BaNdO(BO3) in R32 by r2SCAN, of the electrons alone, at long wavelengths -> refraction index 1.868, optical birefringence 0.033
Ba2TiO3(TeO3) in R3m by HSE06 -> calculated direct band gap 3.92 eV
Tl2Pd3S4 in Fmmm, No. 69 by Boltzmann transport at a constant relaxation time (r2SCAN's bands fitted to HSE06's, with spin-orbit coupling) -> inertial (conductivity) effective mass at 10²¹ holes/cm³ and 600 K 3.00 m_0, CRTA Seebeck coefficient α at a p-type doping level of 10²¹ cm⁻³ and 600 K 129 μV/K, peak σS² along the most favorable axis relative to σS² along the least favorable axis at equal n-type doping (600 K) 3.2, p-type PF_best/PF_worst at 600 K and the optimal doping for the best axis 2.2, n-type Fermi surface complexity factor N_v*K* (10²¹ cm⁻³, 600 K) 5.2, p-type Fermi surface complexity factor N_v*K* (10²¹ cm⁻³, 600 K) 0.8
wurtzite BeS, temperature: 300, carriers: electrons, doping: 19 by r²SCAN -> ion-clamped dielectric constant passed to AMSET 4.9, static permittivity entered in the AMSET transport calculation 7.0, effective energy of the polar optical phonons 83 meV, input longitudinal modulus for the AMSET calculation 189 GPa